crystal  space group  system  functional  remark  result
BaMg2P2O8  P-3  -  r2SCAN  -  mean atomic volume 15.2 A^3/atom
Ca3PN3  P4/mmm  on the lattice of Ca3BN3  r2SCAN  -  D(E) averaged from about 0.2 eV below to about 0.2 eV above EF 0.407 states/eV per atom
RhPt2Pd  P4/mmm  -  PET-OMat-S (machine-learned potential)  -  C44 83.96 GPa; Poisson's ratio νH in the Hill approximation 0.359; longitudinal wave velocity of the polycrystalline aggregate 4.306 km/s; isotropic aggregate VS 2.017 km/s; Debye temperature ΘD from the average sound velocity 273.5 K
AlS  R-3m  -  vdW-DF2  without LO-TO splitting  highest-frequency Γ mode without LO–TO splitting 473 cm-1
In3AlP2Sb2  Pm  -  HSE06  -  mean atomic volume 28.4 A^3/atom
ZnInGaS3Te  P1  -  PET-OMAD-S+D3(BJ) (machine-learned potential)  -  mean atomic volume 23.4 A^3/atom
Cd4BeSe2Te3  Imm2  -  PET-OMat-S (machine-learned potential)  -  K0 42 GPa
NiLuZn  P-62m  -  HSE06  -  enthalpy of formation -0.27 eV per atom
MgZn8  I4/mmm  -  PBEsol+D3(BJ)  -  D(E) averaged from about 0.2 eV below to about 0.2 eV above EF 0.267 states/eV per atom
SnZnS2  R3m  -  r2SCAN+rVV10  -  electron band mass 0.49 m_0
Co5Ir  C2/m  -  rVV10  -  magnetic moment 1.29 μ_B/atom
Ti3W5  Pmm2  -  PET-OMAD-S (machine-learned potential)  without LO-TO splitting  highest-frequency Γ mode without LO–TO splitting 343 cm-1